DFT results

compound, space group, functional, closest Sc–In contact distance [Å], closest Sc–Sn contact distance [Å]
Sc3InSn2, "C2/c, No. 15", r²SCAN, 2.96, 2.98